Crystal, System, Theory, Remark, Result
amorphous InGaZnO4 (cooled at 3 K/ps), "Zn atom (bonded to 4 O; 3.82 Å from the defect) (the higher in shift of 2 such) at an O vacancy holding two H (charge 0; as two H on metals; the missing O was bonded to 2 In, 1 Ga and 1 Zn; nearest metals Ga at 1.7 Å, Zn at 2.0 Å, In at 2.2 Å, In at 2.6 Å and Zn at 3.3 Å)", DFT (r2SCAN), not checked against measurements; a learned potential made the glass; with the core hole its sign may differ, initial-state Zn 1s binding-energy shift (relative to its element's mean in the defect-free film) 0.44 eV; initial-state Zn 1s binding-energy shift (relative to the same atom without the defect) -0.04 eV
amorphous SiO₂ with a surface OH density of 4.1 nm⁻², "etch step (*O)SiF3 + CH2F2(g) → *OCH2F + SiF4(g) (CH2F2 breaking the last Si-O back bond; once the site has reacted with 2 HF), scission of the 1.60 Å bond at the Si with starting bonds Si-F 1.56, 1.57, 1.57 Å and Si-O 1.60 Å, in-plane cell area 1.45 nm²", RPBE//r²SCAN+rVV10, "not checked against measurements; one patch of a glass that a learned potential made; one site of one small amorphous model; the surface is metastable, as it has a lower form", "adsorption energy before reaction (negative if bound) 0.20 eV; reaction energy (from the separated reactants to the separated products) -0.04 eV; reaction energy (from the separated reactants to the separated products, at the best site found) -0.18 eV; reaction energy (from the separated reactants to the adsorbed products, before desorption) 0.30 eV"